Calculated properties

With HSE, we obtain for tetragonal Ca₃Cd₃Sb₄ (P-42m) (pressurized to 6 GPa) a calculated direct band gap of 1.410 eV.
Calculations on tetragonal GaTiTaO₆ (P4₂nm) (pressurized to 7.5 GPa) with GGA-PBE yield a harmonic mean of the directional hole effective masses of 1.808 m_e.
Calculations on W2Ta (Fmmm) (on the lattice of W2Mo) with GGA-PBEsol yield a ⟨dNN⟩ of 2.697 Å and an average Ta-site bond length (8 nearest neighbors) of 2.738 Å.
With GGA-PBEsol, we obtain for cubic Sr2NiWO6 (Fm-3m) a density of 7.067 g/cm3, a ⟨dNN⟩ of 2.098 Å, a lattice constant a of 7.846 Å and an average Ni-site bond length (6 nearest neighbors) of 2.004 Å. As measured, Sr2NiWO6 (tetragonal double perovskite, I4/m) has a density of 6.97 g/cm³ (powder, nanostructure, 292 K, X-ray density, nanocrystalline, 49 nm crystallites, XRD Rietveld refinement).
With PBE+D3, we obtain for trigonal ordered Ge₀.₇₅Si₀.₂₅ (P3m1) a V/N of 23 A^3/atom.
Calculations on orthorhombic Ga₂AlNP₂ (Imm2) (pressurized to 10 GPa) with HSE06@PBE yield a calculated bandgap of 1.3 eV.
Calculations on rhombohedral ordered Mg₀.₅Zn₀.₅SnO₃ (R3) with GGA-PBE yield a density of 5.943 g/cm3, a ⟨dNN⟩ of 2.060 Å, a lattice constant a of 5.350 Å, a cell length c of 14.30 Å and an average Mg-site bond length (6 nearest neighbors) of 2.145 Å.
Calculations on a two-dimensional crystal of ordered PtSe₀.₂₅S₁.₇₅ (biaxially strained in plane by +2%) with HSE06@PBE (remark: doubtful) yield a conduction band minimum below the vacuum level of 4.5 eV.